{"formula": "CdHgS₂", "sg": "I-42d, no. 122", "xc": "r2SCAN+rVV10", "volume per atom [Å³ per atom]": 25.3}
{"formula": "Ti5ZnB3N2", "sg": "Cmcm", "xc": "r2SCAN meta-GGA", "volume per atom [Å³ per atom]": 10.4}
{"formula": "CrN₄Zn₃", "sg": "Pmn2₁, no. 31", "xc": "r2SCAN meta-GGA", "volume per atom [Å³ per atom]": 11.3}
{"formula": "CdPr₂Sn₄", "sg": "Pnma, no. 62", "xc": "r2SCAN meta-GGA", "volume per atom [Å³ per atom]": 28.1}
{"formula": "CuNiO₂", "sg": "Cmmm, no. 65", "xc": "r2SCAN+U", "volume per atom [Å³ per atom]": 9.3}
{"formula": "AgCaLaS₂Se", "sg": "Pnma, no. 62", "xc": "r2SCAN meta-GGA", "volume per atom [Å³ per atom]": 23.4}
{"formula": "AlGeP", "sg": "P3m1, no. 156", "xc": "r2SCAN meta-GGA", "volume per atom [Å³ per atom]": 21.4}
{"formula": "yttrium tungstate", "sg": "P2₁/c, no. 14", "xc": "r2SCAN meta-GGA", "volume per atom [Å³ per atom]": 13.3}
{"formula": "B₆GeLi", "sg": "Cmce, no. 64", "xc": "r2SCAN meta-GGA", "volume per atom [Å³ per atom]": 9.0}
{"formula": "O₅SiW", "sg": "Cc, no. 9", "xc": "r2SCAN+U", "volume per atom [Å³ per atom]": 13.2}
{"formula": "O₄SnZr", "sg": "Cmmm, no. 65", "xc": "HSE06 hybrid DFT", "volume per atom [Å³ per atom]": 12.4}
{"formula": "CaO₆SbTa", "sg": "P2/c, no. 13", "xc": "HSE06 hybrid DFT", "volume per atom [Å³ per atom]": 13.4}